DFT results

Crystal & System & Method & Remark & E$_{des}$(product) [eV] \\
\hline
OH-covered SiO$_2$ (101) surface (α-cristobalite model) with 4.9 (Si-O)3Si-OH groups per nm² & etch step (*O)3Si(OH) + H2O(g) + H2O(g) → (*O)2Si(OH)2 + *OH + H2O(g) (H2O breaking the Si-O back bond, with a second H2O as the proton's relay), simulation cell with a 1.63 nm² cross-section parallel to the surface & ωB97M-V//r2SCAN+rVV10 with a CCSD(T) cluster correction & not checked against measurements; a better way to the gas may need less & 0.34 \\
mono-H-terminated Si(111), one H per top-layer Si & etch step (*Si)SiBr3 + Br(g) → *Si• + SiBr4(g) (Br• breaking the last Si-Si back bond), simulation cell with a 1.15 nm² cross-section parallel to the surface & HSE06-D3(BJ)//r2SCAN+rVV10 with a CCSD(T) cluster correction & not checked against measurements; its electronic state is in doubt & 0.52 \\